Computed values

We ran RPBE ΔSCF on r²SCAN+rVV10 geometries on a surface Ru atom (bonded to 6 Al and 4 Ru, and to C of the adsorbate; level with the adsorbate-free surface's top heavy atom) beside reacted hexafluorobutadiene (split into 3 × F (on Al and Ru) and C4F3 (on Al and Ru)) on pristine RuAl(110) (θ = 1.00 nm⁻²) (remark: its lab check passed, but had no case like this; other products may be lower) and found that its core-level Ru 3d5/2 binding-energy shift (relative to the substrate's own line) is 0.50 eV.

We ran PBEsol ΔSCF on r²SCAN+rVV10 geometries on a Ru atom (bonded to 7 C) of intact adsorbed tricarbonyl(1,3-cyclohexadiene)ruthenium on Mo(110), with half a layer of O in threefold hollows (2×1) (coverage 0.89 per nm²) (remark: not checked against measurements; at best metastable, as a reacted form is lower; less sure for a transition metal in a compound) and found that its core-level Ru 3d5/2 binding-energy shift (relative to Ru bonded to 7 C in gaseous Ru(chd)(CO)3, after adding the adsorbate-free surface's work function) is -1.48 eV.

We ran PBEsol ΔSCF on r²SCAN+rVV10 geometries on a Ru atom (in C2HO3Ru; bonded to 2 C and O, and to 2 O of the surface) of the adsorbed product of the step O-Ru(C5H5)(CO)2* + H2O → O-Ru(OH)(CO)2* + CpH (earlier: RuCpEt(CO)2 binds at O-H and loses Et as C2H6) on (101) surface of α-cristobalite SiO₂ with a single-silanol density of 4.9 nm⁻² (θ = 0.61 nm⁻²) (remark: not checked against measurements; the product may have lower forms; less sure for a transition metal in a compound) and found that its core-level Ru 3d5/2 binding-energy shift (relative to Ru bonded to 8 C in gaseous RuCpEt(CO)2) is 1.97 eV.

We ran PBEsol ΔSCF on r²SCAN+rVV10 geometries on a Ru atom (in C10H8Ru; bonded to 10 C, and to 2 Ir of the surface) of reacted RuCp2 (split into C10H8Ru (on Ir) and 2 × H (on Ir)) on clean (111) surface of iridium (θ = 0.98 nm⁻²) (remark: not checked against measurements; other products may be lower; less sure for a transition metal in a compound) and found that its core-level Ru 3d5/2 binding-energy shift (relative to Ru bonded to 10 C in gaseous RuCp2, after adding the adsorbate-free surface's work function) is 0.57 eV.